Within r²SCAN, Cu substituting for Si at the 30° Si-core basal Shockley partial in hexagonal SiC (P6₃mc) (4H polytype, Burgers vector 1/3⟨1-100⟩, line along ⟨11-20⟩, glide plane (0001), core structure: glide set, with its core atoms paired along the line, one defect per 12.3 Å of line) is found to have a nearest-neighbour distance of Cu in the bulk, charge state -1 of 1.99 Å, a Löwdin charge of Cu in the bulk, charge state -1 of 1.12 e and a local magnetic moment of Cu in the bulk host, charge state -1 (Hirshfeld partitioning) of 0.62 μ_B.